Simulation summary

RbGa2Al5O2N6 (Cmc21) by r2SCAN+rVV10 → shear modulus 85 GPa
Zr₂Sc₃CN₄ (R3̄m) by r²SCAN → theoretical band gap 0.00 eV